A disordered solid solution of LaP₀.₇₅₆Sb₀.₂₄₄ [Fm-3m] was studied in r2SCAN+rVV10, where its average volume per atom equals 29.4 Å^3/atom. A zinc-site vacancy in ZnAs₂ (zinc diarsenide) [P4₃2₁2] was studied in hybrid DFT (HSE06) (remark: further charges may be stable), where its double acceptor level (-/2-) above E_v equals 0.68 eV and its double acceptor level (-/2-) below E_c equals 1.05 eV.